KPuO2(AsO4) (#2) / HSE / calculated minimum direct band gap 3.45 eV